Ta on Hf's site next to interstitial N in monoclinic HfO2 in P21/c (charge +1, spin 1/2, about C1 symmetry, nucleus: O with 3 Hf at 2.05 to 2.08 Å, 3.16 Å from the atom with the most spin) was studied in DD-PBE0 on HSE06 geometries (remark: this charge is never the stable one), where its ¹⁷O hyperfine coupling (A_xx + A_yy + A_zz)/3 equals -10.5 MHz, its anisotropic ¹⁷O hyperfine coupling constant b (A∥ = a + 2b) equals -6.34 MHz, its ¹⁷O quadrupole coupling constant equals -1.18 MHz and its integrated spin magnetization in the atom's Voronoi volume equals 0.035 electrons.

The band of the umbrella of CH3 bonded to N (mixed with the antisymmetric deformation of CH3 bonded to N; 7 modes per cell) at the reacting site after the step Hf(NMe2)4 → Hf(NMe2)3* + NMe2* on bare AlN(10-10) (cell area 0.9 nm²) was studied in PBEsol (remark: not checked against measurements; the product may have lower forms; rough, from few k-points), where its IR band intensity per simulation cell (sum over both field directions parallel to the surface) equals 72 km/mol.

Al on C's site next to a vacancy of C in C in Fd-3m (net spin 1 μB at charge -2 and 0 μB at charge -3) was studied in r2SCAN (remark: an unsure charge correction; this method missed its lab check), where its (2-/3-) CTL above the VBM equals 3.29 eV and its (2-/3-) CTL below the CBM equals 1.07 eV.

Within r2SCAN, Si GB diffusion, Σ5 (001) twist boundary in fcc Al (remark: this method missed its lab check) is found to have a segregation energy from the energetically most favorable site in bulk aluminum (negative if exothermic) of -0.27 eV.